gas-phase dissociation NbCl4(OiPr) → NbCl3(OiPr) + Cl
functional: ωB97M-V//ωB97X-D3(BJ)
remark: not checked against measurements
bond cleavage energy at 0 K: 3.05 eV

gas-phase dissociation TeCl(OtBu) → TeCl + OtBu
functional: ωB97M-V//ωB97X-D3(BJ)
remark: not checked against measurements
bond cleavage energy at 0 K: 2.27 eV

gas-phase dissociation Cu(nacnac)(PF3) → Cu(nacnac) + PF3, nacnac: N,N'-dimethyl-2,4-pentanediiminato
functional: r²SCAN-D4//ωB97X-D3(BJ)
remark: not checked against measurements
bond cleavage energy at 0 K: 1.61 eV

gas-phase dissociation Mg(EtCp)F → MgF + EtCp
functional: r²SCAN-D4//ωB97X-D3(BJ)
remark: not checked against measurements
bond cleavage energy at 0 K: 3.28 eV

the gas-phase dissociation Sc(iPr)Cl2 → Sc(iPr)Cl + Cl
functional: r²SCAN-D4//ωB97X-D3(BJ)
remark: not checked against measurements
bond cleavage energy at 0 K: 5.40 eV

gas-phase dissociation NiCl2(SMe2) → NiCl(SMe2) + Cl
functional: CCSD(T)//ωB97X-D3(BJ)
remark: not checked against measurements
bond cleavage energy at 0 K: 3.07 eV

gas-phase dissociation MnCp(CO)2(NH3) → MnCp(CO)(NH3) + CO
functional: B2GP-PLYP-D3(BJ)//ωB97X-D3(BJ)
remark: not checked against measurements; the double hybrid and the other functionals disagree; a ground state's spin is unsure; spin-contaminated
bond cleavage energy at 0 K: 2.98 eV

gas-phase dissociation TiCl3(NMe2) → TiCl2(NMe2) + Cl
functional: CCSD(T)//ωB97X-D3(BJ)
remark: not checked against measurements; some of this molecule's thresholds have a large triples correction
bond cleavage energy at 0 K: 4.28 eV

the gas-phase dissociation Mg(EtCp)(NH2) → Mg(NH2) + EtCp
functional: r²SCAN-D4//ωB97X-D3(BJ)
remark: not checked against measurements
bond cleavage energy at 0 K: 3.30 eV

the gas-phase dissociation AsMe2(tBu) → AsMe(tBu) + CH3
functional: PBE0-D3(BJ)//ωB97X-D3(BJ)
remark: not checked against measurements
bond cleavage energy at 0 K: 2.69 eV

gas-phase dissociation CoCp(NMe3) → CoCp + NMe3
functional: r²SCAN-D4//ωB97X-D3(BJ)
remark: not checked against measurements
bond cleavage energy at 0 K: 1.58 eV

gas-phase dissociation BPhCl2 → BPhCl + Cl
functional: CCSD(T)//ωB97X-D3(BJ)
remark: not checked against measurements
bond cleavage energy at 0 K: 5.21 eV